Simulation summary

With HSE06 hybrid DFT, we obtain for vanadium (V, which isn't a vacancy) on In's site in bixbyite In2O3 (space group Ia-3) (on the In site with 6 O neighbours at a mean 2.19 Å, net spin 1 μB at charge +1 and 2 μB at charge 0) (remark: the host also self-traps holes; such energies were too low in their lab check) a vertical emission energy for radiative capture of a hole by the defect in charge state 0 of 1.25 eV.

With DD-r²SCAN, we obtain for interstitial iridium (Ir(i)) in monoclinic HfO2 (space group P21/c, No. 14) (total magnetic moment 1 μB for q = +4 and 0 μB for q = +3) (remark: an unsure charge correction; such values missed their lab check) an Eem^vert (e⁻ capture, initial q = +4) of 4.49 eV and a vertical photoionisation energy for electron release from charge state +3 of 6.26 eV.

Calculations on a substitutional gallium impurity at the hafnium site (Ga(Hf)) in ordered Hf0.5Zr0.5O2 (space group Pc, No. 7) (total magnetic moment 1 μB for q = 0 and 0 μB for q = -1) with HISS (remark: the same atoms are lower as another defect; such values missed their lab check) yield an Eem^vert (e⁻ capture, initial q = 0) of 3.51 eV.

Calculations on B on Si's site next to interstitial H in β-Si3N4 (space group P63/m) (net spin 1 μB at charge -1 and 0 μB at charge -2, in a metastable form at charge -1) with r2SCAN meta-GGA (remark: it has rearranged away from the named sites; one charge is never the lowest (negative U); the pair isn't bound at some charges; such energies were too low in their lab check) yield an Eem^vert (e⁻ capture, initial q = -1) of 2.52 eV, a vertical photoionisation energy for electron release from charge state -2 of 4.06 eV, a vertical emission energy for radiative capture of a hole by the defect in charge state -2 of 0.93 eV and a vertical hole photoionization energy of the defect in charge state -1 of 2.47 eV.

Calculations on a vacancy of C next to a vacancy of C in 4H-SiC (space group P63mc) (on the quasi-cubic site of C and the quasi-cubic site of C, net spin 0 μB at charge 0 and 1 μB at charge -1) with HISS (remark: such values missed their lab check) yield an Eem^vert (e⁻ capture, initial q = 0) of 0.46 eV, a vertical photoionisation energy for electron release from charge state -1 of 1.50 eV, a vertical emission energy for radiative capture of a hole by the defect in charge state -1 of 2.18 eV and a vertical hole photoionization energy of the defect in charge state 0 of 3.22 eV.

Calculations on a substitutional sulfur impurity at the oxygen site (S(O)) in monoclinic ZrO2 (3-coordinate O site, mean O–Zr bond length 2.09 Å, spin-only moments 0 μB (charge +6) and 1 μB (charge +5), charge +6 in a higher-lying local minimum) with DD-r²SCAN (remark: it has rearranged away from the named sites; one charge is never the lowest (negative U); an unsure charge correction; such values missed their lab check) yield an Eem^vert (e⁻ capture, initial q = +6) of 1.19 eV.

With HSE06 hybrid DFT, we obtain for a substitutional bismuth impurity at the silicon site (Bi(Si)) in quartz (SiO2) (space group P3221, No. 154) (total magnetic moment 0 μB for q = +1 and 1 μB for q = 0) (remark: such energies were too low in their lab check) an Eem^vert (e⁻ capture, initial q = +1) of 4.43 eV, a vertical photoionisation energy for electron release from charge state 0 of 7.02 eV, a vertical emission energy for radiative capture of a hole by the defect in charge state 0 of 0.80 eV and a vertical hole photoionization energy of the defect in charge state +1 of 3.40 eV.

With DD-r²SCAN, we obtain for Cr on Ga's site in β-Ga2O3 (space group C2/m) (on the Ga site with 4 O neighbours at a mean 1.84 Å, net spin 1 μB at charge +2 and 2 μB at charge +1, in a metastable form at charge +1) (remark: such values missed their lab check) an Eem^vert (e⁻ capture, initial q = +2) of 2.90 eV and a vertical photoionisation energy for electron release from charge state +1 of 5.39 eV.

With HISS, we obtain for a substitutional magnesium atom (Mg(Si)) in Si (total magnetic moment 1 μB for q = -1 and 0 μB for q = -2) (remark: such values missed their lab check) an Eem^vert (e⁻ capture, initial q = -1) of 0.23 eV, a vertical photoionisation energy for electron release from charge state -2 of 0.62 eV, a vertical emission energy for radiative capture of a hole by the defect in charge state -2 of 0.80 eV and a vertical hole photoionization energy of the defect in charge state -1 of 1.18 eV.

With DD-r²SCAN, we obtain for Cr on Al's site in alpha-Al2O3 (space group R-3c) (net spin 3 μB at charge 0 and 4 μB at charge -1) (remark: such values missed their lab check) an Eem^vert (e⁻ capture, initial q = 0) of 1.56 eV, a vertical photoionisation energy for electron release from charge state -1 of 5.00 eV, a vertical emission energy for radiative capture of a hole by the defect in charge state -1 of 5.15 eV and a vertical hole photoionization energy of the defect in charge state 0 of 8.59 eV.

With HISS, we obtain for W on Ga's site in wurtzite GaN (space group P63mc) (net spin 1 μB at charge +2 and 2 μB at charge +1) (remark: such values missed their lab check) an Eem^vert (e⁻ capture, initial q = +2) of 1.21 eV, a vertical photoionisation energy for electron release from charge state +1 of 2.64 eV, a vertical emission energy for radiative capture of a hole by the defect in charge state +1 of 1.42 eV and a vertical hole photoionization energy of the defect in charge state +2 of 2.84 eV.

Calculations on a substitutional selenium impurity at the silicon site (Se(Si)) in zinc-blende Si0.5Ge0.5 (ordered alloy, total magnetic moment 1 μB for q = +1 and 0 μB for q = 0) with DD-r²SCAN (remark: such values missed their lab check) yield an Eem^vert (e⁻ capture, initial q = +1) of 0.33 eV, a vertical photoionisation energy for electron release from charge state 0 of 0.38 eV, a vertical emission energy for radiative capture of a hole by the defect in charge state 0 of 0.72 eV and a vertical hole photoionization energy of the defect in charge state +1 of 0.77 eV.